{"compound": "cubic BN", "space_group": "F4̄3m, No. 216", "system": "vacancy on the B sublattice, charge -1, spin 1, about Cs symmetry, nucleus: B with 4 N at 1.52 to 1.59 Å, 1.52 Å from the atom with the most spin, mean of 4 alike", "method": "HSE06", "remark": "in a test radical the isotropic part was over 25% off the all-electron value", "boron-11 hyperfine tensor eigenvalue closest to zero [MHz]": -5.60, "¹¹B principal hyperfine component A2 (intermediate in magnitude) [MHz]": -9.66, "¹¹B principal hyperfine component Azz (largest in magnitude) [MHz]": -10.4, "core spin-polarisation contribution to the ¹¹B Fermi contact term [MHz]": 0.87}